We ran PBE+D3 on Na2BiSbO6 (R3) (+1% biaxial strain in the (0001) plane) and found that its theoretical bandgap is 1.61 eV.
As measured, unstrained CdS (P63mc) has a Poisson's ratio of 0.38, a longitudinal speed of sound of 4.5 km/s (single crystal, 300 K, piezoelectrically active mode), a transverse speed of sound of 1.76 km/s and a Debye temperature of 219 K. As measured, unstrained CdS (wurtzite, P63mc) has a C44 of 15.04 GPa. We ran PET-MAD-S 1.6 (machine-learned potential) on cadmium sulfide (CdS) (P6_3mc) (constrained to the CdSe lattice) and found that its c44 is 17.25 GPa, its Poisson's ratio (Hill) is 0.239, its longitudinal sound speed in the polycrystalline material is 3.704 km s⁻¹, its polycrystalline transverse sound velocity is 2.170 km s⁻¹ and its Debye temperature from elastic constants is 233.6 K.
When the Nb-W-Mo compound NbWMo2 (Cmm2) (-1.5% uniaxial strain parallel to [100]) is calculated with DFT-r2SCAN, the theoretical bandgap is 0.00 eV.
When tantalum niobium phosphide (TaNbP2) (P-6m2) (biaxially strained by +2.25% in the (0001) plane) is calculated with TPSS, the theoretical bandgap is 0.00 eV.